Simulation summary

Compound  Symmetry  Case  Method  Remark  Isotropic ³³S hyperfine constant [MHz]  Anisotropic ³³S hyperfine parameter b (A∥ = a + 2b) [MHz]
monoclinic Ga2O3  -  S incorporated on the O sublattice (S_O), charge +1, spin 1/2, on the O site with 3 Ga at a mean 1.91 Å, about C1 symmetry, nucleus: S with 3 Ga at 2.22 to 2.46 Å and 1 O at 2.54 Å, part of the defect and with the most spin  HSE06  this charge is never the stable one; the isotropic part lacks core polarization  67.5  58.8
wurtzite GaN  -  Li–S defect pair (Li_Ga–S_N), charge +1, spin 1, about Cs symmetry, nucleus: S with 3 Ga at 2.26 to 2.29 Å and 1 Li at 2.29 Å, part of the defect, 3.13 Å from the atom with the most spin  HSE06  the isotropic part lacks core polarization  16.1  2.99
4H-SiC  P63mc, hexagonal  B–S defect pair (B_Si–S_C), 4H polytype, charge 0, spin 1/2, on the hexagonal site of C and the hexagonal site of Si, about Cs symmetry, nucleus: S with 1 B at 2.09 Å and 3 Si at 2.18 to 2.23 Å, part of the defect, 2.23 Å from the atom with the most spin  PBEsol on HSE06 geometries  the cell is far too small for this state; sensitive to the k-mesh; the isotropic part lacks core polarization  48.7  1.43